- amorphous InGaZnO4, H atom (neighbours Zn at 1.73 Å (which has 4 O); nearest O at 2.42 and 2.46 Å) with the most spin in its sphere at interstitial H (charge 0; as H on metal; nearest metals Zn at 1.7 Å, Zn at 2.7 Å, Zn at 2.8 Å, Ga at 2.9 Å and Zn at 3.0 Å): LAK on r²SCAN geometries (remark: a learned potential made the glass; this form is never the stable one in HSE06) s-projected atomic spin population (PAW sphere) 0.270 electrons